Crystal & System & Theory & Remark & r(N-Si) [Å] & N–Hf(ads) bond length [Å] \\
\hline
β-Si3N4(0001) with 6.0 NH2 and 6.0 NH per nm² & surface N atom (bonded to 2 Si, and to Hf of the adsorbate; 1.5 Å below the adsorbate-free surface's top heavy atom) beside the adsorbed product of the step Hf-N-H* + BCl3 → Hf-N-BCl2* + HCl (earlier: HfCl4 binds at N-H and loses Cl as HCl, then NH3 replaces the grafted group's Cl with NH2, releasing HCl (three times)), coverage 0.67 per nm² & r²SCAN+rVV10 & the product may have lower forms & 1.68 & 2.16 \\